titanium gallium phosphide (Ti6Ga2P) [P-62m, no. 189] by r²SCAN => density of states N(E) averaged over approximately E_F ± 0.2 eV 0.755 states/eV per atom
potassium rhodium oxide (KRhO2) [P63/mmc, no. 194] by PBEsol => static k value 9.9
MgHg4STe4 [I-4m2, no. 119] by PBEsol (remark: without LO-TO splitting) => maximum zone-center phonon frequency (no LO-TO splitting) 267 cm-1
Pt2IBr3 [P1, no. 1] by PBEsol (remark: doubtful) => static k value 9.6